Computed values

## Ni2CuAl4 in R3m, #160, Cu_Ni^{0} (next to 3 Al, 3 Cu and 6 Ni), supercell size: 28 atoms
DFT (r2SCAN) results
electronic density of states near the Fermi level (within about 0.4 eV): 0.411 states/eV per atom

## Ba3Co4Ge4 in I-43m, #217
AM05 results
electronic density of states near the Fermi level (within about 0.4 eV): 0.815 states/eV per atom

## Zr6AlC4 in P21/m, #11, Va_C^{0} (site 1 of 2), supercell size: 44 atoms
hybrid DFT (HSE06) results
electronic density of states near the Fermi level (within about 0.4 eV): 0.302 states/eV per atom

## SrCa5Zn6 in Cmmm, #65
rev-vdW-DF2 results
electronic density of states near the Fermi level (within about 0.4 eV): 0.680 states/eV per atom

## Mg14CrGa in P-6m2, #187, Va_Mg^{0} (next to 2 Ga and 10 Mg), supercell size: 32 atoms
DFT (LDA) results
electronic density of states near the Fermi level (within about 0.4 eV): 0.386 states/eV per atom
spin polarization P close to the Fermi level: -6.14 %
largest on-site spin moment: 4.311 μB

## Pt2BiTe3 in P-3m1, #164, Pt_Te^{0}, supercell size: 36 atoms
DFT (PBEsol) results
electronic density of states near the Fermi level (within about 0.4 eV): 0.412 states/eV per atom

## Sc2Cu4Ga3Al in P-4m2
DFT (r2SCAN) results
electronic density of states near the Fermi level (within about 0.4 eV): 0.479 states/eV per atom

## CuIr3In8 in Pm-3m, #221
r²SCAN+D3(BJ)-ATM+SOC results
electronic density of states near the Fermi level (within about 0.4 eV): 0.451 states/eV per atom
mixing energy relative to IrIn2 and CuIn2 in the Fm-3m structure: -2.575 meV atom⁻¹

## La2Rh4AgSn3 in C222, #21, Pb_Sn (8-fold site), 1 out of 9
r²SCAN+SOC results
electronic density of states near the Fermi level (within about 0.4 eV): 0.546 states/eV per atom

## LaTiPO in P4/nmm, #129, Zr_La, 1 out of 8
r²SCAN+SOC results
electronic density of states near the Fermi level (within about 0.4 eV): 0.476 states/eV per atom

## Sc2Ni4GaGe3 in P-4m2, Zn substituting for Ga, 1 in 4
r²SCAN+rVV10 results
electronic density of states near the Fermi level (within about 0.4 eV): 0.588 states/eV per atom

## V2CoPd in P4/mmm
hybrid DFT (HSE06) results
electronic density of states near the Fermi level (within about 0.4 eV): 0.676 states/eV per atom